α-cristobalite SiO2(101) with 4.9 single silanols per nm², etch step (*NH)(*O)2SiF + H2O(g) → (*NH)(*O)SiF(OH) + *OH (H2O breaking the Si-O back bond; NH in place of one of the site's O neighbours), 1.63 nm² cell
functional: HSE06-D3(BJ)//r²SCAN+rVV10
remark: r2SCAN+rVV10 missed its lab check on barriers; a higher saddle may lie on the way
activation barrier (from the adsorbed state): 1.85 eV
transition-state energy (relative to the separated reactants): 1.20 eV
reverse barrier: 1.17 eV

otherwise H-covered 4H-SiC(000-1), reaction N2(g) → N2* (addition to dangling bonds; one N atom bonds to each site) at two neighbouring top atoms (bare C and bare C), 0.98 nm² cell
functional: ωB97M-V//r²SCAN+rVV10
remark: r2SCAN+rVV10 missed its lab check on barriers; a spin crossing wasn't calculated; its electronic state is in doubt
activation barrier (from the adsorbed state): 0.86 eV
transition-state energy (relative to the separated reactants): 0.73 eV
reverse barrier (from an intermediate): 0.74 eV
overall barrier (largest rise from any state to a later one): 0.86 eV

a-HfO$_{2}$ (6.7 OH/nm²), reaction O-H* + Hf(OtBu)4 → O-Hf(OtBu)3* + tBuOH (Hf(OtBu)4 = tetrakis(tert-butoxo)hafnium) at a full inhibitor layer of butylphosphonic acid (bound by BuPO3H2 + OH* → PC4H10O3* + H2O; 3.3 per nm²), lateral cell area: 1.19 nm²
functional: ωB97M-V//r²SCAN+rVV10
remark: not checked against measurements; crowded by its periodic images; from a constrained structure, not a true saddle; one patch of a glass that a learned potential made; other bonds change too
activation barrier (from the adsorbed state): 6.64 eV

Si(111) whose top-layer Si atoms each carry one H, etch step (*Si)SiBr3 + HF(g) + H2O(g) → *SiH + H2O(g) + SiBr3F(g) (HF breaking the last Si-Si back bond, with H2O as the proton's relay), lateral cell area of 1.15 nm²
functional: ωB97M-V//r²SCAN+rVV10 with a CCSD(T) cluster correction
remark: r2SCAN+rVV10 missed its lab check on barriers; a higher saddle may lie on the way; the saddle covers only a later part of the step
activation barrier (from the adsorbed state): 2.36 eV
transition-state energy (relative to the separated reactants): 1.67 eV

Ge(110), with one H on each top Ge atom, etch step (*Ge)(*GeH)2GeF + HF(g) → (*Ge)(*GeH)GeF2 + *GeH2 (HF breaking the Ge-Ge chain bond), 1.36 nm² cell
functional: HSE06-D3(BJ)//r²SCAN+rVV10 with a ωB97M-V cluster correction
remark: r2SCAN+rVV10 missed its lab check on barriers
activation barrier (from the adsorbed state): 2.27 eV
transition-state energy (relative to the separated reactants): 1.86 eV
reverse barrier: 1.46 eV

β-Si$_{3}$N$_{4}$(0001) surface with 6.0 NH$_{2}$ and 6.0 NH groups per nm², etch step (*N)2(*NH)SiF + HCOOH(g) → (*N)2SiF(OCHO)···*NH2 (HCOOH adding across the Si-N back bond (to *NH)), lateral cell area of 1.50 nm²
functional: ωB97M-V//r²SCAN+rVV10
remark: r2SCAN+rVV10 missed its lab check on barriers; a lower path may exist
activation barrier (from the adsorbed state): 1.10 eV
transition-state energy (relative to the separated reactants): 0.48 eV
reverse barrier (from an intermediate): 0.13 eV

2×1-reconstructed Si(001), otherwise H-terminated, reaction CH3* + H* → CH4(g) (recombinative desorption) at the two atoms of one dimer (Ge-CH3 and Ge-H), 2.36 nm² slab cell
functional: r²SCAN+rVV10
remark: this method missed its lab check on barriers
activation barrier: 2.47 eV
reverse barrier (from the adsorbed products): 1.47 eV

amorphous Al2O3 with 7.2 OH per nm², reaction O-H* + PH3 → O-PH2* + H2, 1.11 nm² cell
functional: optB88-vdW//r²SCAN+rVV10
remark: r2SCAN+rVV10 missed its lab check on barriers; includes a surface proton's move; one patch of a glass that a learned potential made; other bonds change too; the slab has a lower form
activation barrier (from the adsorbed state): 2.39 eV

otherwise clean Ge(001)-2×1, reaction GeH3* → GeH2* + H* (decomposition of an adsorbed fragment; the group's H moves to a surface Ge atom that is three or more bonds from its site, and its Ge atom bonds to a surface Ge atom that is two bonds from its site) at the two atoms of one dimer (Ge-GeH3 and Sn-H), 2.56 nm² cell
functional: r²SCAN+rVV10
remark: this method missed its lab check on barriers; a lower path may exist; the saddle covers only part of the step
activation barrier: 1.19 eV

bare copper(111), reaction RuCpEt(CO)2 → C9H9O2Ru* + H* (by C-H scission; RuCpEt(CO)2 = dicarbonyl(cyclopentadienyl)(ethyl)ruthenium), lateral cell area: 0.88 nm²
functional: r²SCAN+rVV10
remark: this method missed its lab check on barriers; a lower path may exist
activation barrier (from the adsorbed state): 1.19 eV
transition-state energy (relative to the separated reactants): 0.34 eV

bare TiN(100), reaction [C3H7O]* + Ru(EtCp)2 → EtCp* + [C3H7O]Ru(EtCp) (Ru(EtCp)2 = bis(ethylcyclopentadienyl)ruthenium) at a full inhibitor layer of isopropanol (bound by iPrOH → C3H7O* + ½ H2; 5.0 per nm²), 1.78 nm² cell
functional: optB88-vdW//r²SCAN+rVV10
remark: not checked against measurements; from a constrained structure, not a true saddle; its electronic state is in doubt
activation barrier (from the adsorbed state): 8.93 eV

clean (101) surface of anatase TiO$_{2}$, etch step (*F)(*O)TiF3 → the surface without it + TiF4(g) (TiF4 leaving; once the site has reacted with 4 HF), lateral cell area of 1.16 nm²
functional: rev-vdW-DF2//r²SCAN+rVV10
remark: not checked against measurements; the products lie above the transition state; the saddle covers only part of the step
activation barrier (from an intermediate): 0.31 eV
overall barrier (largest rise from any state to a later one, desorption included): 1.36 eV